Simulation summary

| Formula | Case | Theory | Remark | Log10 of the high-pressure rate constant in s⁻¹ (200 °C) | Log10 of the high-pressure rate constant in s⁻¹ (300 °C) | Log10 of the high-pressure rate constant in s⁻¹ (400 °C) |
|---|---|---|---|---|---|---|
| gas-phase reaction RuHF2 → RuF + HF | - | transition-state theory on ωB97M(2)//PBE0-D3(BJ) | not checked against measurements; the saddle lies below the separated products; spin-orbit coupling is treated only roughly | -4.6 | -1.0 | 1.5 |
| gas-phase reaction Si(nBu)(NMe2)3 → SiH(NMe2)3 + C4H8 | C4H8: 1-butene | transition-state theory on CCSD(T)//PBE0-D3(BJ) | not checked against measurements | -25.5 | -18.8 | -14.1 |
| gas-phase reaction AlCl2(NHiPr) → AlHCl2 + HN=CMe2 | - | transition-state theory on CCSD(T)//PBE0-D3(BJ) | not checked against measurements; the saddle lies below the separated products | -2.2 | 0.5 | 2.4 |
| gas-phase reaction AsH2Et → AsH + C2H6 | - | transition-state theory on PBE0-D3(BJ) | not checked against measurements; the products need a change of spin | -8.6 | -4.7 | -2.0 |
| gas-phase reaction Ti(vinyl)(OMe)3 → TiH(OMe)3 + C2H2 | - | transition-state theory on ωB97M-V//PBE0-D3(BJ) | not checked against measurements | -9.5 | -5.5 | -2.6 |
| gas-phase reaction V(NEtMe)4 → V(NHMe)(NEtMe)3 + C2H4 | - | transition-state theory on ωB97M(2)//PBE0-D3(BJ) | not checked against measurements | -17.1 | -11.8 | -8.0 |
| gas-phase reaction SiH3(NSi2H6) → SiH2 + disilazane | NSi2H6: disilylamido | transition-state theory on CCSD(T)//PBE0-D3(BJ) | not checked against measurements | -19.6 | -13.8 | -9.6 |
| gas-phase reaction SnH3(NHtBu) → SnH2 + tBuNH2 | - | transition-state theory on ωB97M-V//PBE0-D3(BJ) | not checked against measurements | -9.1 | -5.1 | -2.4 |
| the gas-phase reaction ZnMe(O2CH) → ZnHMe + CO2 | - | transition-state theory on PBE0-D3(BJ) | not checked against measurements | -1.4 | 1.3 | 3.1 |
| gas-phase reaction Zr(NEtMe)4 → ZrH(NEtMe)3 + MeN=CHMe | - | transition-state theory on r2SCAN-D4//PBE0-D3(BJ) | not checked against measurements; the saddle lies below the separated products | -4.4 | -1.3 | 0.8 |
| gas-phase reaction AlH2(NEt2) → AlH3 + EtN=CHMe | - | transition-state theory on CCSD(T)//PBE0-D3(BJ) | not checked against measurements; the saddle lies below the separated products | -2.8 | 0.0 | 2.1 |
| the gas-phase reaction ZnHBr → Zn + HBr | - | transition-state theory on PBE0-D3(BJ) | not checked against measurements | -14.7 | -9.7 | -6.1 |